Simulation summary

Crystal; Space group; System; Method; Result
YFeGe; I4/mmm; (100) surface, 4.0 Å film; HSE06; calculated band gap Eg 0.00 eV
YTlSSe; P63mc; (11-20) surface plane, 8.0-Å-thick slab; GGA-PBEsol; calculated minimum vertical band gap 1.863 eV
Ti2Nb2CN3; P4/mmm; neutral C on the N site (CN) (next to 2 Nb and 4 Ti), calculated in a cell of 32 atoms; r²SCAN; near-Fermi-level density of states (DOS, window half-width ≈ 0.4 eV) 0.401 states/eV per atom
AlNbO4; P2/c; neutral Nb on the Al site (NbAl), calculated in a cell of 48 atoms; GGA-PBEsol; "calculated max. energy gap near EF 2.865 eV; calculated occupied-unoccupied gap 0.075 eV"
TiIr5; Cmmm; (100) surface plane, 7.6-Å-thick slab; rev-vdW-DF2; near-Fermi-level density of states (DOS, window half-width ≈ 0.2 eV) 1.172 states/eV per atom
K2CdCl4; C2/m; (100) surface plane, 11.5-Å-thick slab; GGA-PBEsol; surface energy per unit area 0.19 J m⁻²
Y7TaIr6Au2; I4mm; close pair; HISS; near-Fermi-level density of states (DOS, window half-width ≈ 0.4 eV) 0.430 states/eV per atom
PbCdOCl2; P21/c; -; SevenNet-0 (machine-learned potential); "polycrystalline shear modulus in the Voigt-Reuss-Hill approximation 9.97 GPa; VRH-averaged elastic modulus E 25.93 GPa; Poisson's ratio (Voigt–Reuss–Hill average) 0.300; longitudinal sound velocity vl (polycrystalline) 2.507 km s⁻¹; S-wave velocity of the polycrystalline material 1.339 km s⁻¹; θD^el 153.8 K"